Task: estimate the r2SCAN+rVV10 result for SiH3(NMe2) adsorbed on bare NiSi(010), in the setting Pnma, whose b is the shortest axis (coverage 0.89 per nm², intact) (remark: the thin slab distorts; the surface is metastable, as it has a lower form).
Answer: substrate deformation energy E_def,sub 0.48 eV, adsorbate preparation energy 1.88 eV, interaction energy between the deformed adsorbate and the deformed surface -4.62 eV and nonlocal dispersion contribution to the adsorption energy -0.51 eV